We ran scalar-relativistic Hartree-Fock on a single gas-phase pair of neutral N and Sc atoms (lowest electronic state found, head-on collision, by centre-of-mass energy) (remark: not checked against measurements) and found that its r<sub>min</sub>(E = 3 eV) is 1.372 Å, its r<sub>min</sub>(E = 10 eV) is 1.158 Å, its r<sub>min</sub>(E = 30 eV) is 0.948 Å, its r<sub>min</sub>(E = 100 eV) is 0.735 Å, its r<sub>min</sub>(E = 1000 eV) is 0.3423 Å and its r<sub>min</sub>(E = 3000 eV) is 0.2092 Å.